DFT results

We ran DFT (LDA) on Ba2CaTe3 (P-3m1) (remark: without LO-TO splitting) and found that its maximum zone-center phonon frequency (no LO-TO splitting) is 190 cm⁻¹. When Pb5S4Se (R-3m) is calculated with DFT (LDA) (remark: without LO-TO splitting), the maximum zone-center phonon frequency (no LO-TO splitting) is 235 cm⁻¹. We ran PET-OMAD-S (machine-learned potential) on MoSi2-type Ti2Pd ([100] axis strained uniaxially by -2.25%) (remark: without LO-TO splitting) and found that its maximum zone-center phonon frequency (no LO-TO splitting) is 312 cm⁻¹. When SnGe (P-3m1) (P = 1 GPa) is calculated with DFT-PBEsol (remark: without LO-TO splitting), the maximum zone-center phonon frequency (no LO-TO splitting) is 234 cm⁻¹.